Calculated properties

* Hf₃CdHg₂Ga₆ (No. 12): DFT (r2SCAN) volume 18 Å³/atom
* ReNi₇ (No. 225): TM (remark: doubtful) formation energy 0.1 eV/atom